Q: What does LAK on r2SCAN geometries give for a Ga atom (bonded to 4 O; to 5 O without the defect; 2.19 Å from the defect) at an O vacancy holding one H (charge +1; as H on metal; the missing O was bonded to 3 Ga; nearest metals Ga at 1.7 Å, Ga at 1.9 Å, Ga at 2.2 Å, In at 3.2 Å and Ga at 3.7 Å) in amorphous In-Ga mixed oxide with a molar In-to-Ga ratio of 1:2 (remark: such values missed their lab check; a learned potential made the glass; includes a lasting rearrangement of the glass)?
A: The NQCC C_Q for Ga-71 is -17.2 MHz.

Task: estimate the HSE06 on r2SCAN geometries result for a Ga atom (bonded to 4 O; 3.68 Å from the defect) at interstitial H (charge -1; as a hydroxyl; nearest metals Ga at 2.2 Å, Ga at 2.4 Å, In at 2.7 Å, In at 3.0 Å and Ga at 3.2 Å) in amorphous In-Ga mixed oxide with a molar In-to-Ga ratio of 1:5 (remark: such values missed their lab check; a learned potential made the glass; metals trap two of the electrons, and in HSE06 such forms are almost never as stable as charge +1; includes a lasting rearrangement of the glass).
Answer: NQCC C_Q for Ga-71 16.6 MHz

Q: What does r2SCAN give for a Ga atom (bonded to 4 O at 1.84 Å) in amorphous Ga-Zn mixed oxide with a molar Ga-to-Zn ratio of 5:1 (quenched, defect-free, sample ID 5) (remark: such values missed their lab check; a learned potential made the glass)?
A: The NQCC C_Q for Ga-71 is -19.3 MHz and the asymmetry parameter η of the electric field gradient tensor is 0.83.

Task: estimate the LAK on r2SCAN geometries result for a Ga atom (bonded to 4 O; 3.32 Å from the defect) at an O vacancy (charge 0; the missing O was bonded to 2 Ga and 1 Zn; nearest metals Zn at 1.3 Å, Ga at 1.5 Å, Ga at 2.9 Å, Ga at 3.2 Å and Ga at 3.3 Å) in amorphous 1:4:1 indium-gallium-zinc oxide (remark: such values missed their lab check; a learned potential made the glass).
Answer: NQCC C_Q for Ga-71 -22.1 MHz